ωB97M-V//r2SCAN+rVV10 run on amorphous HfO2 with 6.7 OH/nm², reaction [C4H9S]* + LaCp3 → C5H5* + [C4H9S]La(C5H5)2 (LaCp3 = tris(cyclopentadienyl)lanthanum) at a full inhibitor layer of butanethiol (bound by BuSH + OH* → C4H9S* + H2O; 3.3 per nm²), less one molecule per cell,, 1.19 nm² supercell (remark: not checked against measurements; one patch of a glass that a learned potential made) finished: E(separated products) − E(separated reactants) = 2.20 eV